First-principles data

diamond cubic silicon (Fd-3m, No. 227), substitutional zinc next to interstitial chromium (Zn(Si)–Cr(i)), charge state +1, total spin 3/2, approximate point group C3v by PBEsol on HSE06 geometries (remark: may be spin-contaminated) → total spin population on the Cr atoms 2.72 electrons, total spin population on the Si atoms 0.34 electrons, total spin population on the Zn atoms -0.06 electrons